Task: estimate the r2SCAN+D3(BJ) result for ZrTi<sub>4</sub>Se<sub>10</sub> (zirconium titanium selenide) (space group P-3m1) (at 2 GPa).
Answer: density of states within about 0.4 eV of the Fermi energy 0.298 states/eV per atom